Calculated properties

MS1 run on Ti5IrGa2 (I4/mmm), (100) surface plane, 4.5 Å film (remark: doubtful: it includes the strain energy of another functional's geometry) finished: γ_surf = 1.9 J/m2
r2SCAN+SOC run on TiTaMo4 (Cmmm), (010) surface plane, 9.5 Å film (remark: doubtful: it includes the strain energy of another functional's geometry) finished: γ_surf = 4.1 J/m2
HSE run on TiVGe (P4/nmm), (100) surface plane, 10.6 Å film (remark: doubtful: it includes the strain energy of another functional's geometry) finished: γ_surf = 2.7 J/m2
vdW-DF-cx run on Hf3PTe3 (P21/m), (010) surface, 7.6 Å film (remark: doubtful: it includes the strain energy of another functional's geometry) finished: γ_surf = 1.2 J/m2
DFT-LDA run on Y3PSb2 (I4/mmm), (100) surface plane, 8.4 Å film (remark: doubtful: it includes the strain energy of another functional's geometry) finished: γ_surf = 1.2 J/m2
HSE run on SrMg5In6 (Cmmm), (010) surface plane, 7.1 Å film (remark: doubtful: it includes the strain energy of another functional's geometry) finished: γ_surf = 0.7 J/m2
HSE run on CuIn2Sb2 (P2_1/c), (001) surface plane, 8.4 Å film (remark: doubtful: it includes the strain energy of another functional's geometry) finished: γ_surf = 0.3 J/m2
DFT-LDA run on CsH2N (P2_1/m), (110) surface plane, 9.6 Å film (remark: doubtful: it includes the strain energy of another functional's geometry) finished: γ_surf = 0.1 J/m2